DFT results

formula; space group; theory; result; measured
Y2C6Te3; P-3m1; r²SCAN+rVV10; "ρ 4.59 g/cm3; ΔE vs. competing phases 50 meV per atom; E_coh per atom 6.39 eV per atom; N(EF) 0.02 per eV per atom"; -
Ge1 Ni3 Te2; P6₃/mmc; DFT (r2SCAN); "ρ 7.43 g/cm3; ΔE vs. competing phases -7 meV per atom; E_coh per atom 3.98 eV per atom; N(EF) 0.54 per eV per atom"; density 7.89 g/cm³ (hexagonal, X-ray density)
Ba1 Fe4 O8 Y1; P1; r²SCAN+U; "ρ 4.91 g/cm3; ΔE vs. competing phases 34 meV per atom"; -
ordered K₀.₄Na₁.₆O; R3̄m; r²SCAN+rVV10; "ρ 2.41 g/cm3; ΔE vs. competing phases 30 meV per atom; E_coh per atom 3.00 eV per atom"; -
Ba1 O3 Pt1; Pnma; DFT (r2SCAN); "ρ 8.16 g/cm3; E_coh per atom 4.99 eV per atom"; -
B2 Mn1 O4; C2; r²SCAN+U; ρ 3.98 g/cm3; -
MgNi3C; Pm-3m; DFT (r2SCAN); "ρ 6.51 g/cm3; E_coh per atom 4.77 eV per atom; N(EF) 0.96 per eV per atom"; -
B2 Lu1 O6 Y1; P2₁; DFT-PBE; "ρ 5.37 g/cm3; ΔE vs. competing phases 24 meV per atom; E_coh per atom 7.02 eV per atom"; -
Cl3 Rb1 Sc1; Imma; r²SCAN+rVV10; "ρ 2.99 g/cm3; ΔE vs. competing phases 58 meV per atom; E_coh per atom 4.07 eV per atom; N(EF) 0.42 per eV per atom"; -
B4 Fe1 U1; Cmmm; DFT (r2SCAN); "ρ 9.70 g/cm3; ΔE vs. competing phases -11 meV per atom; E_coh per atom 6.31 eV per atom; N(EF) 0.28 per eV per atom"; -
Cs2 F2 Fe1 O4 S1; P2₁; r²SCAN+U; "ρ 3.85 g/cm3; ΔE vs. competing phases 33 meV per atom"; -
ordered Mg₀.₅Cd₀.₅Pd; I4/mmm; DFT (r2SCAN); "ρ 8.89 g/cm3; E_coh per atom 3.34 eV per atom; N(EF) 0.23 per eV per atom"; -